DFT results

At the rVV10 level, a Ru$_\text{Pt}$ center in PtTe (R$\bar{3}$m, #166) (1/14 substitution) (remark: doubtful) shows a substitutional energy of 1.35 eV.

According to DFT-r2SCAN, an In$_\text{Ag}$ center in chalcopyrite AgGaTe$_2$ (1/8 substitution) has a substitutional energy of 1.28 eV.

According to DFT-HSE06, an In$_\text{Ge}$ center (site 3 of 10) in Ge$_{10}$Si$_5$C (Pm, #6) (1/20 substitution) has a substitutional energy of 0.91 eV.

At the rev-vdW-DF2 level, an In$_\text{Ag}$ center in AgSn$_5$ (Fmmm, #69) (1/4 substitution) (remark: doubtful: it includes the strain energy of another functional's geometry) shows a substitutional energy of 0.11 eV.

At the r²SCAN+rVV10 level, V substituting for Hf in HfCl2Br2 (P2/c) (1 in 6) (remark: doubtful: it includes the strain energy of another functional's geometry) shows a substitutional energy of 3.39 eV.

According to PET-OMat-S (machine-learned potential), a Sr$_\text{Sc}$ center (next to 2 As, 3 P and 1 Sb) in Sc$_6$P$_3$As$_2$Sb (P$\bar{1}$, #2) (1/18 substitution) has a substitutional energy of 1.62 eV.

At the DFT-HSE06 level, a Sr$_\text{Ba}$ center (site 2 of 2) in Ba$_3$Cu$_4$P$_4$ (P$\bar{3}$m1, #164) (1/9 substitution) shows a substitutional energy of -0.14 eV.

According to DFT-HSE06, a Bi$_\text{Ta}$ center (6-fold site) in TaN (P$\bar{6}$2m, #189) (1/18 substitution) (remark: doubtful: it includes the strain energy of another functional's geometry) has a substitutional energy of 8.21 eV.

According to DFT-r2SCAN, a Si$_\text{C}$ center in Hf$_3$NbCN$_2$ (I4mm, #107) (1/5 substitution) (remark: doubtful) has a substitutional energy of 4.22 eV.

At the DFT-PBEsol level, a La$_\text{Y}$ center in YRhH$_6$ (R$\bar{3}$m, #166) (1/8 substitution) shows a substitutional energy of -0.38 eV.

According to GAM, a Nb$_\text{Rh}$ center in CsCl-type RhIn (Pm$\bar{3}$m, #221) (1/16 substitution) has a substitutional energy of 2.22 eV.

According to DFT (LDA), Ir substituting for Pd in Ba4PdP2 (I-42d) (1 in 4) (remark: doubtful: it includes the strain energy of another functional's geometry) has a substitutional energy of 1.59 eV.

At the DFT-HSE06 level, a Ga$_\text{Co}$ center in melilite-type Sr$_2$CoGe$_2$O$_7$ (1/4 substitution) (remark: doubtful: it includes the strain energy of another functional's geometry) shows a substitutional energy of 1.29 eV.

At the r²SCAN+SOC level, Nb substituting for Ti in TiPtNiZn (I-4m2) (1 in 8) (remark: doubtful: it includes the strain energy of another functional's geometry) shows a substitutional energy of 1.19 eV.

According to DFT-PBEsol, an Ir$_\text{As}$ center in Cu$_3$AsS$_4$ (I$\bar{4}$2m, #121) (1/4 substitution) has a substitutional energy of 0.24 eV.

At the DFT-PBEsol level, a B$_\text{C}$ center in Hf$_4$C$_2$SbTe (P$\bar{6}$m2, #187) (1/8 substitution) shows a substitutional energy of 0.44 eV.